DD-PBE0 on HSE06 geometries gives substitutional O paired with substitutional O (OC–OC) in diamond (C) (charge -1, spin 1/2, about Cs symmetry, nucleus: C with 4 C at 1.53 to 1.55 Å, 2.33 Å from the atom with the most spin, mean of 2 alike) an isotropic ¹³C hyperfine coupling constant of 41.0 MHz, a b(¹³C) (where A∥ = a + 2b) of 3.83 MHz and a local spin population from Voronoi analysis of 0.034 electrons.

DD-PBE0 on HSE06 geometries gives B incorporated on the Si sublattice paired with a C-on-Si antisite (BSi–CSi) in beta-SiC (3C polytype, charge 0, spin 1/2, about Cs symmetry, nucleus: C with 4 Si at 1.88 to 1.89 Å, 2.94 Å from the atom with the most spin, mean of 2 alike) an isotropic ¹³C hyperfine coupling constant of 13.6 MHz, a b(¹³C) (where A∥ = a + 2b) of 4.15 MHz and a local spin population from Voronoi analysis of 0.038 electrons.